MgRh2Ga2 (P4/mbm) was studied in r2SCAN meta-GGA, where its Rh-4d N(E_F) per eV per Rh atom equals 0.35, its Ga-4s N(E_F) per eV per Ga atom equals 0.022 and its Ga-4p N(E_F) per eV per Ga atom equals 0.23.
the Mo-Co-Rh compound Mo5CoRh6 (Immm) was studied in r2SCAN meta-GGA, where its Mo-4d N(E_F) per eV per Mo atom equals 0.72, its Co-3d N(E_F) per eV per Co atom equals 0.80 and its Rh-4d N(E_F) per eV per Rh atom equals 0.41.